DFT results

| compound | space group | case | method | result |
|---|---|---|---|---|
| CuAl2 | I4/mcm | interstitial P, another low site, P next to 5 Al and 2 Cu, host Al displaced off the lattice sites, 1.54 Å from the nearest ideal Al site | r2SCAN | shortest phosphorus-aluminum distance 2.23 Å; shortest phosphorus-copper distance 2.54 Å |
| P substituting for Al at the Σ5 (210)[001] symmetric tilt grain boundary in L12 Al3Sc | - | 0.89 solute atoms per nm² | r2SCAN | minimum P-Al internuclear distance 2.51 Å; minimum P-Sc internuclear distance 2.77 Å; normal expansion relative to the clean grain boundary -0.05 Å |